{"compound": "AgLaO8SSe", "space_group": "P3m1, trigonal", "method": "SevenNet-0 (machine-learned potential)", "remark": "doubtful: the cell and its end members may not have kept one structure", "energy of mixing from LaAgS2O8 and LaAgSe2O8 in the P-3m1 structure [meV/atom]": 5.924}